Task: estimate the transition-state theory on HSE06-D3(BJ)//r²SCAN+rVV10 result for the reaction O-ZrCl3* + H2O → O-ZrCl2(OH)* + HCl (co-reactant's ligand exchange; following O-H* + ZrCl4 → O-ZrCl3* + HCl; the grafted Zr is bonded to one O and one OH of the surface) on amorphous InGaZnO4 surface with an OH density of 6.9 nm⁻² (1.16 nm² cell) (remark: r2SCAN+rVV10 missed its lab check on barriers; a higher saddle may lie on the way; one patch of a glass that a learned potential made; other bonds change too; the products lie above the transition state; the reference surface relaxed to a lower form).
Answer: log10 of the rate coefficient in s⁻¹ for crossing the barrier out of the adsorbed state at 400 °C 5.2

Q: What does harmonic transition-state theory on r²SCAN+rVV10//rev-vdW-DF2 give for the reaction Mo(C6H6)* + O* → Mo* + cyclo[CH(O)CHCHCHCHCH]* on Mo(111) (remark: the same calculation in rev-vdW-DF2 missed its lab check on barriers; the saddle is only one stage's, and another may be higher; DFT didn't follow the whole path)?
A: The base-10 logarithm of the per-site forward rate constant in s⁻¹ at 200 °C and unit coverages is -7.3, the base-10 logarithm of the per-site forward rate constant in s⁻¹ at 300 °C and unit coverages is -4.0, the base-10 logarithm of the per-site forward rate constant in s⁻¹ at 400 °C and unit coverages is -1.7 and the log10 kb (s⁻¹ per site, unit coverages) at 300 °C is 10.8.

Q: What does r2SCAN give for an O atom (bonded to 1 Ga and 3 Zn; 3.98 Å from the defect) at interstitial H (charge -1; as a hydroxyl; nearest metals Zn at 2.4 Å, Ga at 2.4 Å, Zn at 2.4 Å, Zn at 2.7 Å and Zn at 2.7 Å) in amorphous oxide of Ga and Zn in the atomic ratio 1:2 (remark: not checked against measurements; a learned potential made the glass; metals trap two of the electrons, and in HSE06 such forms are almost never as stable as charge +1; without the cell's charged background, about 0.2 eV higher per unit of positive charge; with the core hole its sign may differ)?
A: The initial-state contribution to the O 1s binding energy shift from the average over O atoms in the defect-free film is 0.00 eV and the ΔEB(O 1s, initial state) with respect to the same site in the defect-free cell is -0.67 eV.

Task: estimate the rev-vdW-DF2 result for parallel bilayer InSe at the midpoint of the sliding path from AbbA BccB to AbbA CaaC (at -1% biaxial strain, sites lettered from the bottom, anions in capitals) (remark: not checked against measurements; sensitive to the choice of valence shells).
Answer: energy difference ΔE from the AbbA BccB stacking order 18.49 meV per unit cell and distance from the top atomic plane of the lower layer to the bottom atomic plane of the upper layer 3.169 angstrom